First-principles data

cubic NaBr(100) on a cubic PbSe(100) substrate
functional: r²SCAN+rVV10
ideal work of separation: 0.505 J m⁻²
minimum distance across the interface d_min: 3.03 Å
potential step due to the interface dipole: -0.449 eV

W(110) on TiN(001) (rock salt structure)
functional: r²SCAN+rVV10
ideal work of separation: 3.24 J m⁻²
work of adhesion W_ad (at most 2γ_metal): 3.24 J m⁻²
equilibrium contact angle: 99.9 degrees
interfacial spacing d: 2.12 Å

cubic KMgF₃(100) on a tetragonal MgF₂(110) substrate
functional: r²SCAN+rVV10
ideal work of separation: 0.806 J m⁻²
minimum distance across the interface d_min: 1.91 Å
potential step due to the interface dipole: -2.14 eV

P-3m1 MgAl2C2(0001) on Pnna SnWO4(010)
functional: r²SCAN+rVV10
ideal work of separation: 0.329 J m⁻²
minimum distance across the interface d_min: 2.91 Å
potential step due to the interface dipole: -0.307 eV

I4/mmm Na2HgO2(001) on P4mm BaTiO3(110)
functional: r²SCAN+rVV10
ideal work of separation: 0.497 J m⁻²
minimum distance across the interface d_min: 2.20 Å
potential step due to the interface dipole: -1.31 eV

tetragonal Mo₃B₂(100) on an orthorhombic SrHfO₃(001) substrate
functional: r²SCAN+rVV10
remark: this method failed a lab check: work of separation
ideal work of separation: 1.85 J m⁻²

P63/mmc NiAs(10-10) on Fddd TiSi2(111)
functional: r²SCAN+rVV10
ideal work of separation: 1.87 J m⁻²
minimum distance across the interface d_min: 2.22 Å
contact potential V_c: 0.462 eV

cubic ScPt₃(100) on a rhombohedral Al₂O₃(0001) substrate, fit 2
functional: r²SCAN+rVV10
remark: this method failed a lab check: work of separation
ideal work of separation: 2.33 J m⁻²

tetragonal Zr₃GeO₈(101) on a cubic CdTe(110) substrate
functional: r²SCAN+rVV10
ideal work of separation: 0.713 J m⁻²
minimum distance across the interface d_min: 2.21 Å

rhombohedral ZnGeO₃(0001) on a hexagonal CdS(0001)A substrate
functional: r²SCAN+rVV10
ideal work of separation: 1.00 J m⁻²
minimum distance across the interface d_min: 2.31 Å
potential step due to the interface dipole: -0.0622 eV

trigonal ZrTe₂(0001) on a tetragonal SnO₂(100) substrate, fit 2
functional: r²SCAN+rVV10
remark: this method failed a lab check: work of separation
ideal work of separation: 0.306 J m⁻²

Fm-3m SrCl2(110) on F-43m AlP(110)
functional: r²SCAN+rVV10
ideal work of separation: 0.448 J m⁻²
minimum distance across the interface d_min: 2.27 Å
potential step due to the interface dipole: -2.17 eV

orthorhombic Fe₃C(010) on a cubic Laves phase HfMo₂(111) substrate
functional: r²SCAN+rVV10
ideal work of separation: 4.73 J m⁻²
minimum distance across the interface d_min: 2.19 Å
contact potential V_c: -0.498 eV

R-3c Al2O3(01-12) on R-3c TeO3(01-12)
functional: r²SCAN+rVV10
ideal work of separation: 2.03 J m⁻²
minimum distance across the interface d_min: 1.70 Å
potential step due to the interface dipole: -3.08 eV

cubic BaO(100) on an orthorhombic SrSnO₃(010) substrate
functional: r²SCAN+rVV10
ideal work of separation: 3.09 J m⁻²
minimum distance across the interface d_min: 2.08 Å
potential step due to the interface dipole: -2.19 eV

B1 LiF(100) on a chalcopyrite AgInTe₂(001) substrate
functional: r²SCAN+rVV10
ideal work of separation: 0.121 J m⁻²
minimum distance across the interface d_min: 3.19 Å
potential step due to the interface dipole: -0.117 eV